DFT results

1. SiH3SiHSiH3 adsorbed on Si-terminated MnP-type RhSi(011) (axes b < a < c) precovered with 12.6 Si per nm², 1.58 nm² cell: RPBE//rev-vdW-DF2 (remark: the same calculation in rev-vdW-DF2 missed its lab check on clean surfaces; an adsorbate has partly split; the search may have missed a lower arrangement of the layer; the clean surface was searched harder than the layer) coverage-induced change in adsorption energy from the clean surface (positive if weaker) 0.51 eV
2. Mo((CH3)3CN)2(N(CH3)2)2 adsorbed on Mo(321) precovered with 9.0 NH per nm², 1.67 nm² of surface per periodic cell: rev-vdW-DF2 (remark: this method missed its lab check on clean surfaces; the layer rearranges into a higher form than its reference, and a lower one may exist; it may split as it lands; an adsorbed state may be short-lived; the search may have missed a lower arrangement of the layer) coverage-induced change in adsorption energy from the clean surface (positive if weaker) 2.54 eV
3. atomic Al adsorbed on Al-terminated RuAl(100) precovered with 14.9 Al per nm², 1.61 nm² of surface per periodic cell: RPBE//rev-vdW-DF2 (remark: the same calculation in rev-vdW-DF2 missed its lab check on clean surfaces; the layer is metastable; the clean surface's cell may differ in width) coverage-induced change in adsorption energy from the clean surface (positive if weaker) -0.71 eV
4. CH3CHOH adsorbate on Rh(111) precovered with ethylcyclopentadienyl at an areal density of 1.9 nm⁻², 1.57 nm² of surface per periodic cell: optB88-vdW//rev-vdW-DF2 (remark: the same calculation in rev-vdW-DF2 missed its lab check on clean surfaces; the clean surface's cell may differ in width) coverage-induced change in adsorption energy from the clean surface (positive if weaker) 0.18 eV
5. IrCp(CO)2 adsorbed on Ir(211) precovered with 7.7 CO per nm², 1.82 nm² of surface per periodic cell: RPBE//rev-vdW-DF2 (remark: the same calculation in rev-vdW-DF2 missed its lab check on clean surfaces; an adsorbate's ring lies on the surface, and has nearly left its metal; an adsorbed state may be short-lived; a pose with a barely broken bond is lower; it may split as it lands) coverage-induced change in adsorption energy from the clean surface (positive if weaker) 3.35 eV
6. Si3H8* on Co/Si-terminated CoSi(100) with Si* preadsorbed at 13.7 nm⁻², 1.17 nm² of surface per periodic cell: RPBE//rev-vdW-DF2 (remark: the same calculation in rev-vdW-DF2 missed its lab check on clean surfaces; an adsorbate has partly split; an adsorbed state may be short-lived; it may split as it lands; it binds differently on the clean surface) coverage-induced change in adsorption energy from the clean surface (positive if weaker) 2.40 eV
7. HCOOH* on Ru(0001) at an acac precoverage of 2.5 nm⁻², 1.59 nm² cell, acac: acetylacetonate: r2SCAN+rVV10//rev-vdW-DF2 (remark: the same calculation in rev-vdW-DF2 missed its lab check on clean surfaces; the clean surface's cell may differ in width) coverage-induced change in adsorption energy from the clean surface (positive if weaker) 0.15 eV
8. SiH3CH3 on Si-terminated NbSi2(10-12) with a preadsorbed CH3O density of 7.8 × 10¹⁴ cm⁻², 1.53 nm² of surface per periodic cell: rev-vdW-DF2 (remark: this method missed its lab check on clean surfaces; the surface itself rearranges; an adsorbed state may be short-lived; it binds differently on the clean surface) coverage-induced change in adsorption energy from the clean surface (positive if weaker) 0.61 eV
9. AlH(CH3) adsorbed on Al/Ni-terminated NiAl(110) precovered with 3.0 Me-amd per nm², 1.64 nm² cell, Me-amd: N,N'-dimethylacetamidinate: RPBE//rev-vdW-DF2 (remark: the same calculation in rev-vdW-DF2 missed its lab check on clean surfaces; the clean surface's cell may differ in width) coverage-induced change in adsorption energy from the clean surface (positive if weaker) 0.94 eV
10. RhCl3 adsorbed on Al/Rh-terminated RhAl(110) precovered with 4.9 C2H5 per nm², 1.01 nm² cell: rev-vdW-DF2 (remark: this method missed its lab check on clean surfaces; an adsorbed state may be short-lived; it may split as it lands) coverage-induced change in adsorption energy from the clean surface (positive if weaker) 1.28 eV
11. Si2H6 adsorption on the Ru/Si-terminated CsCl-type RuSi(110) surface bearing 12.3 F per nm², 0.97 nm² of surface per periodic cell: optB88-vdW//rev-vdW-DF2 (remark: the same calculation in rev-vdW-DF2 missed its lab check on clean surfaces; the surface itself rearranges; the layer rearranges into a lower form than its reference; an adsorbed state may be short-lived; it may split as it lands; an adsorbate has partly split; the layer has a lower arrangement that the search missed; may include a further rebuilding of the surface; it binds differently on the clean surface) coverage-induced change in adsorption energy from the clean surface (positive if weaker) 1.95 eV
12. Pt(CH2CHCH2)2 adsorbed on Si-terminated PtSi(011) (axes b < a < c) with 17.7 Pt per nm² adsorbed beforehand, 1.58 nm² of surface per periodic cell: rev-vdW-DF2 (remark: this method missed its lab check on clean surfaces; the surface itself rearranges; it binds differently on the clean surface) coverage-induced change in adsorption energy from the clean surface (positive if weaker) 0.53 eV
13. Ni(PF3)4 adsorbed on Ni/Si-terminated NiSi(111) precovered with 7.8 Ni per nm², 1.54 nm² cell: rev-vdW-DF2 (remark: this method missed its lab check on clean surfaces; an adsorbed state may be short-lived; it binds differently on the clean surface) coverage-induced change in adsorption energy from the clean surface (positive if weaker) -0.22 eV
14. SiH3CH3 on Si-terminated tetragonal WSi2(112) with 18.5 preadsorbed W atoms per nm², 1.24 nm² of surface per periodic cell: RPBE//rev-vdW-DF2 (remark: the same calculation in rev-vdW-DF2 missed its lab check on clean surfaces; an adsorbed state may be short-lived; it may split as it lands; the layer is metastable; it binds differently on the clean surface) coverage-induced change in adsorption energy from the clean surface (positive if weaker) -2.42 eV
15. SiH3N(CH3)2 on CH3CH(CH3)O-covered C54 TiSi2(111) (Si-terminated, initially 4.4 CH3CH(CH3)O/nm²), 1.36 nm² of surface per periodic cell: RPBE//rev-vdW-DF2 (remark: the same calculation in rev-vdW-DF2 missed its lab check on clean surfaces; the surface itself rearranges; the layer rearranges into a lower form than its reference; an adsorbed state may be short-lived; it may split as it lands; the search may have missed a lower arrangement of the layer; it binds differently on the clean surface) coverage-induced change in adsorption energy from the clean surface (positive if weaker) 0.16 eV
16. atomic H adsorbed on Si-terminated CoSi2(111) precovered with 2.7 Me-amd per nm², 1.49 nm² cell, Me-amd: N,N'-dimethylacetamidinate: r2SCAN+rVV10//rev-vdW-DF2 (remark: the same calculation in rev-vdW-DF2 missed its lab check on clean surfaces; the layer rearranges into a lower form than its reference; the clean surface's cell may differ in width) coverage-induced change in adsorption energy from the clean surface (positive if weaker) 0.03 eV
17. Si2Cl6 on Si-terminated Mo3Si(110) with a preadsorbed CO density of 3.0 × 10¹⁴ cm⁻², 1.35 nm² of surface per periodic cell: r2SCAN+rVV10//rev-vdW-DF2 (remark: the same calculation in rev-vdW-DF2 missed its lab check on clean surfaces; it binds differently on the clean surface) coverage-induced change in adsorption energy from the clean surface (positive if weaker) 0.00 eV
18. SiH2I2 on (CH3)3CN-precovered (2.4 nm⁻²) Si-terminated tetragonal MoSi2(112), 1.65 nm² of surface per periodic cell: rev-vdW-DF2 (remark: this method missed its lab check on clean surfaces; the clean surface's cell may differ in width) coverage-induced change in adsorption energy from the clean surface (positive if weaker) 0.21 eV
19. SiH3SiH2 adsorbed on Si-terminated TaSi2(10-12) precovered with 7.9 Br per nm², 1.53 nm² cell: r2SCAN+rVV10//rev-vdW-DF2 (remark: the same calculation in rev-vdW-DF2 missed its lab check on clean surfaces; the surface itself rearranges; an adsorbed state may be short-lived; the layer has a lower arrangement that the search missed; may include a further rebuilding of the surface; the clean surface was searched harder than the layer) coverage-induced change in adsorption energy from the clean surface (positive if weaker) 2.23 eV